clean Rh(111) surface, reaction aniline → C6H6N* + H* (by C-H scission), simulation cell cross-section 0.99 nm²
functional: r2SCAN+rVV10
remark: r2SCAN+rVV10's magnetism here may be an artefact
q$_B$(reacting C, TS) from Bader charge analysis: -0.15 e
q$_B$(reacting H, TS) from Bader charge analysis: -0.01 e

the gas-phase dissociation GeFCl3 → GeFCl2 + Cl
functional: r2SCAN-D4//ωB97X-D3(BJ)
remark: not checked against measurements
bond dissociation energy at 0 K: 3.77 eV

single Cu atom on suspended monolayer h-BN with a six-atom nanopore (one ring missing), 6 rim atoms each saturated by one H
functional: r2SCAN+rVV10
remark: not checked against measurements
cross-layer diffusion barrier starting at the landing site: 0.61 eV

non-crystalline SiO$_2$ with 4.1 surface OH groups per square nanometer, reaction O-H* + HfCp2Cl2 → O-Hf(C5H5)2Cl* + HCl (HfCp2Cl2 = dichlorobis(cyclopentadienyl)hafnium), 10 Pa gas pressure, 1.45 nm² cell
functional: transition-state theory on ωB97M-V//r2SCAN+rVV10
remark: r2SCAN+rVV10 missed its lab check on sticking probabilities; a lower path may exist; one patch of a glass that a learned potential made; the adsorbed and transition states count from slightly different forms of the surface; the slab has a lower form
log10 of the net turnover frequency in s⁻¹ at 150 °C, neglecting competing reactions: 0.8
log10 of the net turnover frequency in s⁻¹ at 250 °C, neglecting competing reactions: 0.9
log10 of the net turnover frequency in s⁻¹ at 350 °C, neglecting competing reactions: 0.3
log10 of the net turnover frequency in s⁻¹ at 450 °C, neglecting competing reactions: -0.2

ZrRuSi (P-62m), r2SCAN structure
functional: r2SCAN + Boltzmann transport with a constant mean free path
remark: not checked against measurements
Δρ$_⊥$/ρ$_0$ (orbital, averaged over three axes, Bλ = 100 T·nm): 1.8 %
Δρ$_⊥$/ρ$_0$ (orbital, averaged over three axes, Bλ = 1000 T·nm): 56 %
longitudinal orbital MR ratio [ρ(B) − ρ(0)]/ρ(0) at Bℓ = 100 T nm, three-axis mean: 0.67 %
longitudinal orbital MR ratio [ρ(B) − ρ(0)]/ρ(0) at Bℓ = 1000 T nm, three-axis mean: 13 %

β-silicon nitride, vacant Si site, charge -1, spin 1/2, about C1 symmetry, nucleus: N with 1 N at 1.50 Å and 2 Si at 1.73 to 1.77 Å, part of the defect, 4.01 Å from the atom with the most spin
functional: DD-PBE0 on HSE06 geometries
isotropic part of the nitrogen-14 hyperfine tensor: -0.18 MHz
dipolar hyperfine coupling T of ¹⁴N (A∥ = A$_{iso}$ + 2T): 0.09 MHz
e²Qq/h (¹⁴N): 6.91 MHz
∫(ρ↑ − ρ↓) dV over the atom's Voronoi cell: 0.000 electrons

pentatungsten trisilicide (W$_5$Si$_3$) (I4/mcm), C interstitial
functional: RPBE + defect scattering theory
remark: not checked against measurements; spin-orbit coupling would change it
direction-averaged residual resistivity per atomic percent in the dilute limit: 34.8 μΩ cm per at.%

gas-phase dissociative ionization e⁻ + AlMe2(NEt2) → AlMe2 + NEt2⁺ (rearranged) + 2 e⁻
functional: r2SCAN-D4//ωB97X-D3(BJ)
remark: not checked against measurements
thermochemical threshold E$_{th}$(0 K): 8.98 eV

one scandium atom on an unsupported, defect-free monolayer of 1H-WS$_2$, at the first-order saddle point of the penetration path
functional: r2SCAN+rVV10
energy penalty for distorting the sheet: 8.75 eV

tetragonal polymorph of Hf$_{0.5}$Zr$_{0.5}$O$_2$ (P42/nmc), epitaxially strained to the (011) plane of the polar phase at -2% biaxial strain, in its own lowest-energy orientation, single Hf$_{16}$Zr$_{16}$O$_{64}$ SQS
functional: PBEsol
remark: the same calculation in r2SCAN+rVV10 missed its lab check; functionals disagree widely
mean strain-clamped static permittivity, electronic plus ionic: 140.3
static permittivity normal to the film at fixed strain, with its fourfold axis in the film's plane: 359.2
smallest principal static relative permittivity, strain-clamped: 19.1
intermediate principal value of the clamped static dielectric tensor: 42.5
greatest principal value of the static relative permittivity tensor at zero strain change: 359.2

indium(III) phosphide (InP), W interstitial, dopant-favourable growth limit, μ_W − μ_W(elemental) = -0.16 eV
functional: r2SCAN+rVV10 with HSE06 band edges
remark: a lower state may be missing; an unsure finite-size correction; not checked against measurements
charge-state +4 formation energy (E$_F$ at the VB maximum): 3.00 eV

Y in place of Hf paired with a vacancy of O at the 180° domain wall on (100) in polar orthorhombic (Pca21) Hf0.5Zr0.5O2, with the tetragonal pattern kept and the polar layers in register, cations ordered in planes that alternate along c, charge +1, defect at (0, 0, 0) and (0.25, -0.25, -0.25) of the non-polar parent's cell, 3-fold O site, one defect per 51 Å² of wall
functional: r2SCAN on r2SCAN+rVV10 geometries
remark: not checked against measurements; the wall slides freely from some places; the fixed cell favours places midway through a step; the wall is held partway through a step, so it depends on the defects' spacing; uncorrected for its images' field, which can attract the wall
energy of attraction between the defect and the domain wall (negative if they repel): 0.564 eV